Simulation summary

a-InGaZnO<sub>4</sub> model prepared by cooling at 270 K/ps, Ga atom (bonded to 4 O; 3.22 Å from the defect) at an O vacancy (charge +2; the missing O was bonded to 2 In and 1 Ga; nearest metals In at 2.6 Å, In at 2.6 Å, Zn at 2.8 Å, In at 2.9 Å and Ga at 3.1 Å) | r2SCAN (remark: such values missed their lab check; a learned potential made the glass; the sign means little, as η is near 1) | gallium-71 quadrupolar coupling C_Q -23.6 MHz | quadrupolar asymmetry 0.99
bare W(110), reaction [C2H3O2]* + Zr(NMe2)4 → NMe2* + [C2H3O2]Zr(NMe2)3* (Zr(NMe2)4 = tetrakis(dimethylamido)zirconium) at a full inhibitor layer of acetic acid (bound by AcOH → C2H3O2* + ½ H2; 7.4 per nm²), 1.48 nm² cell, gas at 10 Pa | transition-state theory on rev-vdW-DF2//r2SCAN+rVV10 (remark: not checked against measurements; from a constrained structure, not a true saddle; the final products' energy is unknown; with estimated vibrations) | log10 of the site-normalized net reaction rate in s⁻¹ at 150 °C, with competing channels neglected -90.0 | log10 of the site-normalized net reaction rate in s⁻¹ at 250 °C, with competing channels neglected -74.2 | log10 of the site-normalized net reaction rate in s⁻¹ at 350 °C, with competing channels neglected -63.4